DFT results

Formula, Case, Functional, Remark, Fermi level position above the Al0.25Ga0.75N VBM where the stable charge state changes between +2 and +1 [eV], Fermi level position above the Al0.25Ga0.75N VBM where the stable charge state changes between +1 and 0 [eV]
an O vacancy near the interface of SiO2 on the polar faces of Al0.25Ga0.75N, "1.8 Å into the amorphous SiO2 from interface 2, the N face, (000-1), of Al0.25Ga0.75N against SiO2, at a site bonded to 1 Ga + 1 Si", HISS, one site in one model; a metastable level in HSE06; the defect moves or rebonds away from this site; not converged with the cell's size; the same calculation in HSE06 missed its lab check, 3.52, 1.68